Q: What does PBE0-D3(BJ)//ωB97X-D3(BJ) give for gaseous Ni((CH3)3CNH)Cl (remark: the singlet is spin-contaminated, so the true gap may be twice this)?
A: The singlet–triplet splitting E(S) − E(T) is 39.4 kJ/mol.

Task: estimate the r2SCAN molecular dynamics result for the recoil ejection of N from the surface of N-modified Mo(110) (14.3 N nm⁻² added to the bare surface) (single trajectory, topmost N bonded to 2 Mo atoms of the slab and given 8.372 eV of kinetic energy along the outward normal, 0.84 nm² supercell, T = 0 K).
Answer: N rise (t = 5.23 fs) 0.53 Å, N rise (t = 11.66 fs) 1.06 Å, N rise (t = 19.66 fs) 1.58 Å, N rise (t = 29.15 fs) 2.07 Å, N rise (t = 39.94 fs) 2.54 Å and N rise (t = 53.88 fs) 3.05 Å

Task: estimate the r²SCAN result for N on O's site in monoclinic ZrO2 (P21/c) (on the O site with 3 Zr neighbours at a mean 2.09 Å, net spin 1 μB at charge 0 and 0 μB at charge -1, in a metastable form at charge -1) (remark: one charge is never the lowest (negative U); the host also self-traps holes; such barriers missed their lab check, and real ones can be far lower).
Answer: Marcus barrier for hole capture in charge state -1 0.02 eV

Task: estimate the r2SCAN molecular dynamics result for the recoil ejection of SO2 from the surface of monolayer of MoS2, then modified (S replaced by 2 O: 5.7 per nm²) (1.678 eV recoil of SO2 as a whole along the outward surface normal, 2 S-O bonds to the surface, S 0.71 Å below the highest atom, 1.40 nm² cell, 0 K, single trajectory, departing fragment = kicked atoms plus any ligands still attached, minus any atoms that broke away) (remark: may be off, as the trajectory didn't conserve energy well).
Answer: total on-site magnetic moment of the departing fragment's atoms at 35.04 fs 0.00 μ_B, total on-site magnetic moment of the departing fragment's atoms at 248.04 fs 0.00 μ_B, total on-site magnetic moment of the departing fragment's atoms at 305.03 fs 0.00 μ_B, total on-site magnetic moment of the departing fragment's atoms at 368.03 fs 0.00 μ_B, total on-site magnetic moment of the departing fragment's atoms at 437.03 fs 0.00 μ_B and total on-site magnetic moment of the departing fragment's atoms at 512.03 fs 0.00 μ_B